When monoclinic NiAs2 in C2/c, no. 15 is calculated with HSE06 hybrid DFT, the calculated band gap E_g is 1.02 eV. Measurements on NiAs2 (β, rammelsbergite, marcasite type, Pnnm) find a band gap of 0.05 eV (ceramic, thermal gap, approximate, from data at 400-500 K, resistivity vs temperature).